Calculated properties

anatase titania (I4₁/amd), -0.8% equibiaxial strain in (100); DFT (PBE); harmonic average of the effective mass of holes over crystal directions 1.470 m_0; strain energy 1.452 meV per atom; average in-plane stress (tensile positive) -2.265 GPa [lab value: unstrained TiO2 (anatase, I41/amd): hole mass 0.8 m_e]